{"compound": "triclinic HfSnSi₂O₈", "space_group": "P1̄", "method": "DFT (PBE)", "ΔH_mix relative to SnSi₃O₈ (C2/m) and SnHf₃O₈ (C2/m) [meV/atom]": 46.07, "reciprocal of the direction-averaged inverse hole effective mass [m₀]": 1.768}